At the vdW-DF2 level, HfGe2SiO8 (#6) (using the HfTi2SiO8 cell parameters) shows a directionally averaged hole effective mass (harmonic mean) of 1.752 mₑ.
At the LAK level, lead sulfite (PbSO3) (#11) (biaxially strained by +2.25% in the (010) plane, cell otherwise fixed) shows a directionally averaged hole effective mass (harmonic mean) of 2.993 mₑ.
According to r2SCAN meta-GGA, Sc2GaN3 (#164) has a directionally averaged hole effective mass (harmonic mean) of 0.727 mₑ.
According to GGA-PBEsol, zirconium germanate (ZrGeO4) (#119) (remark: doubtful) has a directionally averaged hole effective mass (harmonic mean) of 5.237 mₑ.
According to DFT-LDA, YScInN3 (#156) (uniaxial strain ε = -3% along [0001]) has a directionally averaged hole effective mass (harmonic mean) of 0.586 mₑ.
At the r2SCAN meta-GGA level, HfZr4O10 (#166) (at 15 GPa) shows a directionally averaged hole effective mass (harmonic mean) of 0.711 mₑ.
According to GGA-PBEsol, GaAl4Sb5 (#160) has a directionally averaged hole effective mass (harmonic mean) of 0.131 mₑ, a shear modulus (VRH average) of 29.45 GPa, a VRH Young's modulus of 74.63 GPa, an elastic tensor component C11 of 97.81 GPa and an elastic tensor component C12 of 33.94 GPa.
According to GGA-PBEsol, silica (SiO2) (#9) (uniaxial strain ε = -1.5% along [100]) (remark: doubtful) has a directionally averaged hole effective mass (harmonic mean) of 2.148 mₑ.
At the r2SCAN meta-GGA level, titanium orthosilicate (TiSiO4) (#164) shows a directionally averaged hole effective mass (harmonic mean) of 1.164 mₑ.
According to GLLB-SC, a 2D sheet of SnGeTe2 (in-plane strain: +4%, biaxial) has a directionally averaged hole effective mass (harmonic mean) of 0.220 mₑ.
At the GGA-PBEsol level, Ga3AlP4 (#156) (uniaxial strain ε = -1% along [0001]) shows a directionally averaged hole effective mass (harmonic mean) of 0.298 mₑ, an E(ε) − E(0) of 1.152 meV/atom and a uniaxial normal stress (compression negative) of -1.739 GPa.
According to r2SCAN meta-GGA, SnGeSeTe (P4mm) has a directionally averaged hole effective mass (harmonic mean) of 0.104 mₑ.